According to the filling of voids (a learned potential's choice of filling), Mn2Sn3O8 in P6_3mc (element: Li) has a lithium uptake in atoms per formula unit of 0.5.
According to the filling of voids (a learned potential's choice of filling), FeVSbO6 in P42nm has a lithium uptake in atoms per formula unit of 2.
At the the filling of voids (a learned potential's choice of filling) level, murdochite-type Ni6MnO8 in Fm-3m shows a lithium uptake in atoms per formula unit of 1.
According to the filling of voids (r²SCAN), monoclinic AlNbO4 (element: Li) has a lithium uptake in atoms per formula unit of 1.
At the the filling of voids (a learned potential's choice of filling) level, Ni9O10 in P-1 shows a lithium uptake in atoms per formula unit of 1.
According to the filling of voids (r²SCAN), wolframite-type ScTaO4 (element: Li) has a lithium uptake in atoms per formula unit of 1.
According to the filling of voids (a learned potential's choice of filling), UO3 in Pm-3m has a lithium uptake in atoms per formula unit of 1.
At the the filling of voids (a learned potential's choice of filling) level, Ni7O8 in Fm-3m (element: Li) shows a lithium uptake in atoms per formula unit of 1.
According to the filling of voids (a learned potential's choice of filling), NiGaO3 in P-1 has a lithium uptake in atoms per formula unit of 0.5.